First-principles data

CsPdHg3 in Pm-3m by r²SCAN -> imaginary dielectric function ε2 (interband only) at 0.5 eV 35, imaginary dielectric function ε2 (interband only) at 0.75 eV 17, imaginary dielectric function ε2 (interband only) at 1 eV 9.2, imaginary dielectric function ε2 (interband only) at 1.25 eV 5.2, imaginary dielectric function ε2 (interband only) at 1.5 eV 5.1, imaginary dielectric function ε2 (interband only) at 2 eV 5.4
tetragonal CaMgPdGe₂ in #119 by r²SCAN -> imaginary dielectric function ε2 (interband only) at 0.5 eV 17, imaginary dielectric function ε2 (interband only) at 0.75 eV 30, imaginary dielectric function ε2 (interband only) at 1 eV 27, imaginary dielectric function ε2 (interband only) at 1.25 eV 15, imaginary dielectric function ε2 (interband only) at 1.5 eV 11, imaginary dielectric function ε2 (interband only) at 2 eV 15
monoclinic SnGeSe₂ in #11 by r²SCAN+rVV10 -> imaginary dielectric function ε2 (interband only) at 0.5 eV 5.9, imaginary dielectric function ε2 (interband only) at 0.75 eV 10, imaginary dielectric function ε2 (interband only) at 1 eV 16, imaginary dielectric function ε2 (interband only) at 1.25 eV 24, imaginary dielectric function ε2 (interband only) at 1.5 eV 31, imaginary dielectric function ε2 (interband only) at 2 eV 42
tetragonal La₃Mg in #139 by r²SCAN -> imaginary dielectric function ε2 (interband only) at 3 eV 7.4, imaginary dielectric function ε2 (interband only) at 5 eV 3.4
monoclinic Pd₃Cu₂Au₄ in #12 by r²SCAN -> imaginary dielectric function ε2 (interband only) at 0.5 eV 51, imaginary dielectric function ε2 (interband only) at 0.75 eV 40, imaginary dielectric function ε2 (interband only) at 1 eV 28, imaginary dielectric function ε2 (interband only) at 1.25 eV 23, imaginary dielectric function ε2 (interband only) at 1.5 eV 21, imaginary dielectric function ε2 (interband only) at 2 eV 15
monoclinic Ti₃CTe₃ in #11 by r²SCAN -> imaginary dielectric function ε2 (interband only) at 3 eV 11, imaginary dielectric function ε2 (interband only) at 5 eV 8.3
tetragonal Sc₅Rh₂Pt in #140 by r²SCAN -> imaginary dielectric function ε2 (interband only) at 0.5 eV 65, imaginary dielectric function ε2 (interband only) at 0.75 eV 53, imaginary dielectric function ε2 (interband only) at 1 eV 44, imaginary dielectric function ε2 (interband only) at 1.25 eV 28, imaginary dielectric function ε2 (interband only) at 1.5 eV 24, imaginary dielectric function ε2 (interband only) at 2 eV 19
monoclinic CoPt₃ in #12 by r²SCAN -> imaginary dielectric function ε2 (interband only) at 0.5 eV 115, imaginary dielectric function ε2 (interband only) at 0.75 eV 69, imaginary dielectric function ε2 (interband only) at 1 eV 59, imaginary dielectric function ε2 (interband only) at 1.25 eV 48, imaginary dielectric function ε2 (interband only) at 1.5 eV 36, imaginary dielectric function ε2 (interband only) at 2 eV 24
hexagonal SrCuSb in #187 by r²SCAN+rVV10 -> imaginary dielectric function ε2 (interband only) at 0.5 eV 3.9, imaginary dielectric function ε2 (interband only) at 0.75 eV 0.01, imaginary dielectric function ε2 (interband only) at 1 eV 0.00, imaginary dielectric function ε2 (interband only) at 1.25 eV 0.02, imaginary dielectric function ε2 (interband only) at 1.5 eV 0.45, imaginary dielectric function ε2 (interband only) at 2 eV 14
monoclinic Hf₃Ni₇P₄ in #12 by r²SCAN -> imaginary dielectric function ε2 (interband only) at 0.5 eV 52, imaginary dielectric function ε2 (interband only) at 0.75 eV 35, imaginary dielectric function ε2 (interband only) at 1 eV 26, imaginary dielectric function ε2 (interband only) at 1.25 eV 26, imaginary dielectric function ε2 (interband only) at 1.5 eV 24, imaginary dielectric function ε2 (interband only) at 2 eV 20
orthorhombic Nb₁₂PtZn₃ in #47 by r²SCAN -> imaginary dielectric function ε2 (interband only) at 3 eV 18, imaginary dielectric function ε2 (interband only) at 5 eV 10
orthorhombic Sc₂Pt₄InSi in #38 by r²SCAN -> imaginary dielectric function ε2 (interband only) at 3 eV 14, imaginary dielectric function ε2 (interband only) at 5 eV 11
tetragonal Sc₂ZnGa₂ in #127 by r²SCAN -> imaginary dielectric function ε2 (interband only) at 3 eV 10, imaginary dielectric function ε2 (interband only) at 5 eV 12
rhombohedral ZnMnN in #160 by r²SCAN -> imaginary dielectric function ε2 (interband only) at 0.5 eV 16, imaginary dielectric function ε2 (interband only) at 0.75 eV 25, imaginary dielectric function ε2 (interband only) at 1 eV 21, imaginary dielectric function ε2 (interband only) at 1.25 eV 18, imaginary dielectric function ε2 (interband only) at 1.5 eV 19, imaginary dielectric function ε2 (interband only) at 2 eV 16
SrPtZn4 in P-6m2 by r²SCAN -> imaginary dielectric function ε2 (interband only) at 0.5 eV 133, imaginary dielectric function ε2 (interband only) at 0.75 eV 52, imaginary dielectric function ε2 (interband only) at 1 eV 27, imaginary dielectric function ε2 (interband only) at 1.25 eV 17, imaginary dielectric function ε2 (interband only) at 1.5 eV 14, imaginary dielectric function ε2 (interband only) at 2 eV 11
orthorhombic Pt₅Cu₂In in #55 by r²SCAN -> imaginary dielectric function ε2 (interband only) at 0.5 eV 131, imaginary dielectric function ε2 (interband only) at 0.75 eV 84, imaginary dielectric function ε2 (interband only) at 1 eV 57, imaginary dielectric function ε2 (interband only) at 1.25 eV 40, imaginary dielectric function ε2 (interband only) at 1.5 eV 32, imaginary dielectric function ε2 (interband only) at 2 eV 22
monoclinic Y₆As₃P₂S in #12 by r²SCAN -> imaginary dielectric function ε2 (interband only) at 0.5 eV 0.70, imaginary dielectric function ε2 (interband only) at 0.75 eV 0.24, imaginary dielectric function ε2 (interband only) at 1 eV 0.22, imaginary dielectric function ε2 (interband only) at 1.25 eV 0.26, imaginary dielectric function ε2 (interband only) at 1.5 eV 2.1, imaginary dielectric function ε2 (interband only) at 2 eV 7.3
tetragonal SmTiGe in #129 by r²SCAN -> imaginary dielectric function ε2 (interband only) at 0.5 eV 14, imaginary dielectric function ε2 (interband only) at 0.75 eV 24, imaginary dielectric function ε2 (interband only) at 1 eV 23, imaginary dielectric function ε2 (interband only) at 1.25 eV 15, imaginary dielectric function ε2 (interband only) at 1.5 eV 13, imaginary dielectric function ε2 (interband only) at 2 eV 18
trigonal Y₂Pd₄InAl in #164 by r²SCAN -> imaginary dielectric function ε2 (interband only) at 0.5 eV 98, imaginary dielectric function ε2 (interband only) at 0.75 eV 32, imaginary dielectric function ε2 (interband only) at 1 eV 20, imaginary dielectric function ε2 (interband only) at 1.25 eV 13, imaginary dielectric function ε2 (interband only) at 1.5 eV 11, imaginary dielectric function ε2 (interband only) at 2 eV 7.7
tetragonal Ba₃Ti₂O₆ in #139 by r²SCAN+U -> imaginary dielectric function ε2 (interband only) at 3 eV 1.4, imaginary dielectric function ε2 (interband only) at 5 eV 3.9
rhombohedral CuZn₂GaSe₄ in #160 by r²SCAN -> imaginary dielectric function ε2 (interband only) at 0.5 eV 7.7, imaginary dielectric function ε2 (interband only) at 0.75 eV 5.9, imaginary dielectric function ε2 (interband only) at 1 eV 2.2, imaginary dielectric function ε2 (interband only) at 1.25 eV 2.5, imaginary dielectric function ε2 (interband only) at 1.5 eV 4.1, imaginary dielectric function ε2 (interband only) at 2 eV 1.8
Ba2Zn3Si4 in C2/m by r²SCAN -> imaginary dielectric function ε2 (interband only) at 0.5 eV 42, imaginary dielectric function ε2 (interband only) at 0.75 eV 23, imaginary dielectric function ε2 (interband only) at 1 eV 20, imaginary dielectric function ε2 (interband only) at 1.25 eV 21, imaginary dielectric function ε2 (interband only) at 1.5 eV 22, imaginary dielectric function ε2 (interband only) at 2 eV 19
orthorhombic La₃ZnO in #63 by r²SCAN+rVV10 -> imaginary dielectric function ε2 (interband only) at 3 eV 4.9, imaginary dielectric function ε2 (interband only) at 5 eV 5.3
tetragonal HfNbMn in #107 by r²SCAN -> imaginary dielectric function ε2 (interband only) at 0.5 eV 50, imaginary dielectric function ε2 (interband only) at 0.75 eV 35, imaginary dielectric function ε2 (interband only) at 1 eV 21, imaginary dielectric function ε2 (interband only) at 1.25 eV 21, imaginary dielectric function ε2 (interband only) at 1.5 eV 27, imaginary dielectric function ε2 (interband only) at 2 eV 32
tetragonal BaRhAgSn₂ in #119 by r²SCAN -> imaginary dielectric function ε2 (interband only) at 3 eV 9.7, imaginary dielectric function ε2 (interband only) at 5 eV 7.5
tetragonal V₂MoPt in #123 by r²SCAN -> imaginary dielectric function ε2 (interband only) at 0.5 eV 87, imaginary dielectric function ε2 (interband only) at 0.75 eV 49, imaginary dielectric function ε2 (interband only) at 1 eV 38, imaginary dielectric function ε2 (interband only) at 1.25 eV 33, imaginary dielectric function ε2 (interband only) at 1.5 eV 38, imaginary dielectric function ε2 (interband only) at 2 eV 36
cubic Mg₃Ir₃Si₈ in #216 by r²SCAN -> imaginary dielectric function ε2 (interband only) at 0.5 eV 37, imaginary dielectric function ε2 (interband only) at 0.75 eV 14, imaginary dielectric function ε2 (interband only) at 1 eV 7.6, imaginary dielectric function ε2 (interband only) at 1.25 eV 22, imaginary dielectric function ε2 (interband only) at 1.5 eV 20, imaginary dielectric function ε2 (interband only) at 2 eV 20
orthorhombic Mg₂NiRuSb₂ in #72 by r²SCAN -> imaginary dielectric function ε2 (interband only) at 3 eV 11, imaginary dielectric function ε2 (interband only) at 5 eV 7.2
orthorhombic K₂InSb in #57 by r²SCAN+rVV10 -> imaginary dielectric function ε2 (interband only) at 0.5 eV 8.3, imaginary dielectric function ε2 (interband only) at 0.75 eV 6.5, imaginary dielectric function ε2 (interband only) at 1 eV 7.7, imaginary dielectric function ε2 (interband only) at 1.25 eV 6.8, imaginary dielectric function ε2 (interband only) at 1.5 eV 7.9, imaginary dielectric function ε2 (interband only) at 2 eV 7.9
tetragonal LaMg₂Pd₉ in #123 by r²SCAN -> imaginary dielectric function ε2 (interband only) at 3 eV 12, imaginary dielectric function ε2 (interband only) at 5 eV 7.7
tetragonal MgPd₂PtB in #123 by r²SCAN -> imaginary dielectric function ε2 (interband only) at 3 eV 9.1, imaginary dielectric function ε2 (interband only) at 5 eV 4.7
tetragonal Pd₅ZnS in #123 by r²SCAN -> imaginary dielectric function ε2 (interband only) at 3 eV 13, imaginary dielectric function ε2 (interband only) at 5 eV 4.8